{"formula": "VS2–single-layer SnO interface", "xc": "r²SCAN+rVV10", "unrelaxed separation energy per unit area [J/m^2]": 0.272, "monolayer–substrate separation [Å]": 3.35, "work function Φ of the contact [eV]": 5.666, "change in E_vac after adding the 2D layer [eV]": -0.574}
{"formula": "hexagonal LaZn5 (0001) on TiSi2-type RuAl2 (001)", "xc": "r²SCAN+rVV10", "remark": "this method failed a lab check: work of separation", "ideal work of separation (W_sep) [J/m^2]": 3.08}
{"formula": "TaC contact to 3C-SiC (110)", "xc": "r2SCAN", "γ_int [J/m^2]": 2.06}
{"formula": "hexagonal TaSi2 (0001) on rhombohedral RbYS2 (0001)", "xc": "r²SCAN+rVV10", "shortest nearest-neighbour distance across the interface [Å]": 3.49, "potential step due to the interface dipole [eV]": 2.36}
{"formula": "hexagonal TaS2 (0001) on triclinic HfZrO4 (101) [baddeleyite (-101)]", "xc": "r²SCAN+rVV10", "shortest nearest-neighbour distance across the interface [Å]": 1.62, "potential step due to the interface dipole [eV]": 0.71}
{"formula": "Fm-3m Pt(111) on Fm-3m Ir(111)", "xc": "r²SCAN+rVV10", "ideal work of separation (W_sep) [J/m^2]": 4.73, "shortest nearest-neighbour distance across the interface [Å]": 2.74, "interfacial contact potential [eV]": 0.13}
{"formula": "orthorhombic YGe (001) on cubic AgCl (100)", "xc": "r²SCAN+rVV10", "shortest nearest-neighbour distance across the interface [Å]": 2.60, "potential step due to the interface dipole [eV]": -0.73}
{"formula": "Nb (110)/Sc2O3 (110) (bixbyite structure)", "xc": "r²SCAN+rVV10", "equilibrium interfacial distance d0 [Å]": 1.94}
{"formula": "δ-NbN (100) on tetragonal BaTiO3 (100)", "xc": "r²SCAN+rVV10", "shortest nearest-neighbour distance across the interface [Å]": 2.06, "potential step due to the interface dipole [eV]": -1.21}
{"formula": "cubic ZrIr3 (110) on half-Heusler LiZnP (110)", "xc": "r²SCAN+rVV10", "shortest nearest-neighbour distance across the interface [Å]": 2.23, "potential step due to the interface dipole [eV]": 1.18}
{"formula": "LuSi contact to 6H-SiC (0001)", "xc": "r²SCAN with HSE06 band edges", "remark": "this method failed its lab check", "n-type SBH [eV]": 0.87, "p-type SBH [eV]": 2.04}
{"formula": "Ta3B4 on c-BN(001)", "xc": "r2SCAN", "γ_int [J/m^2]": 4.56}